Simulation summary

compound	system	functional	remark	log10 of the equilibrium fractional coverage by the intact molecule, ignoring reactions (250 °C)
SiOCH, modeled as methylated amorphous SiO$_2$ with 2.8 Si-CH$_3$ and 1.4 OH per nm²	Mo(C6H6)2 adsorbed, 1.45 nm² periodic slab, gas held at 10 Pa	transition-state theory on r²SCAN+rVV10	not checked against measurements; a structure isn't fully relaxed; one patch of a glass that a learned potential made; the slab may have a lower form	-6.4